{"compound": "TaV", "space_group": "Pm-3m", "method": "PW91", "remark": "doubtful: it includes the strain energy of another functional's geometry", "mixing energy relative to V and Ta in the Im-3m structure [meV/atom]": 22.50}